Calculated properties

Al1 Ga1 Ru1 (Cmcm, no. 63) was studied in DFT (PBEsol), where its incompressibility equals 180 GPa.
Within SevenNet-0 (machine-learned potential), H1 I2 K1 (I4/mcm, no. 140) is found to have an incompressibility of 8 GPa.
Within PET-OMat-S (machine-learned potential), Hg2 Mg1 Se1 Te3 Zn1 (Cm, no. 8) is found to have an incompressibility of 37 GPa.
Hf1 Ru1 Y4 (P4/mmm, no. 123) was studied in HSE06 hybrid DFT, where its incompressibility equals 54 GPa.
Within r2SCAN meta-GGA, Al1 Ni1 Ru1 Sc1 (F-43m, no. 216) is found to have an incompressibility of 164 GPa.
Within DFT (PBEsol), LaSi4Ge (Cm) is found to have an incompressibility of 87 GPa.
Within WC, Ca3 Ga1 Zn2 (P4/mmm, no. 123) is found to have an incompressibility of 41 GPa.
Co2 Nb1 Si2 (I4/mmm, no. 139) was studied in PET-OMat-S (machine-learned potential), where its incompressibility equals 199 GPa.
Zr2WTiSi4 (Pm) was studied in MACE-MPA-0 (machine-learned potential), where its incompressibility equals 155 GPa.
Within PET-OMat-S (machine-learned potential), YAg3P (P4mm) is found to have an incompressibility of 75 GPa.
Ag2 Au2 Ca1 (I4/mmm, no. 139) was studied in DFT (PBEsol), where its incompressibility equals 87 GPa.
Mo1 Si2 Ta3 (Cmmm, no. 65) was studied in PET-OMAD-S (machine-learned potential), where its incompressibility equals 207 GPa.
Within DFT (PBEsol), Ag2 Au1 Sc1 (P4mm, no. 99) is found to have an incompressibility of 115 GPa.
Within PET-OMat-S (machine-learned potential), MoNiSn (P63/mmc) is found to have an incompressibility of 162 GPa.
Within DFT (PBEsol), CaAuZn2Si (I4mm) is found to have an incompressibility of 85 GPa.
Co4 Rh1 V1 (F-43m, no. 216) was studied in DFT (PBEsol) (remark: doubtful), where its incompressibility equals 228 GPa.